Calculations on a Cl atom (bonded to In; one of 3 alike) of intact adsorbed InCl3 on α-cristobalite SiO2(101) with 2.4 OSiMe3 and 2.4 OH per nm² (coverage 0.61 per nm²) with r²SCAN+rVV10 (remark: one of several forms of this termination) yield a chlorine–indium bond length of 2.32 Å and a height along the surface normal, measured from the adsorbate-free slab's topmost heavy atom of -0.2 Å.